formula & symmetry & system & functional & remark & A_iso(²⁹Si) [MHz] & anisotropic ²⁹Si hyperfine constant b (A∥ = a + 2b) [MHz] \\
\hline
diamond cubic silicon & - & Co on a lattice site, charge -2, spin 3/2, about Td symmetry, nucleus: Si with 4 Si at 2.36 Å, 5.44 Å from the atom with the most spin, mean of 6 alike & DD-PBE0 on HSE06 geometries & sensitive to the k-mesh; the isotropic part lacks core polarization & -0.48 & -0.08 \\
alpha-quartz silica & - & pair made of a F atom occupying an O lattice site and a P atom occupying a Si lattice site, charge -1, spin 1/2, about C1 symmetry, nucleus: Si with 3 O at 1.67 to 1.71 Å, 1 F at 1.69 Å and 1 P at 2.47 Å, 2.47 Å from the atom with the most spin & HSE06 hybrid DFT & this charge is never the stable one; the isotropic part lacks core polarization & -534 & -25.9 \\
4H-silicon carbide & - & pair made of a B atom occupying a C lattice site and an interstitial O atom, 4H polytype, charge 0, spin 1/2, on the hexagonal site of C, about Cs symmetry, nucleus: Si with 1 O at 1.85 Å, 3 C at 1.86 to 1.91 Å and 1 B at 2.09 Å, 2.09 Å from the atom with the most spin & HSE06 hybrid DFT & this charge is never the stable one; the isotropic part lacks core polarization & -56.1 & -18.2 \\
beta-Si3N4 & P63/m & Ge on Si's site next to a vacancy of N, charge -2, spin 1/2, on the N site with 3 Si at a mean 1.74 Å, about Cs symmetry, nucleus: Si with 3 N at 1.75 to 1.80 Å and 1 Ge at 2.43 Å, 2.43 Å from the atom with the most spin, mean of 2 alike & HSE06 hybrid DFT & the isotropic part lacks core polarization & -154 & -10.3 \\